Simulation summary

Cd2CrAl3O8 [R-3m] by PBEsol+U -> net magnetization 0.21 μ_B/atom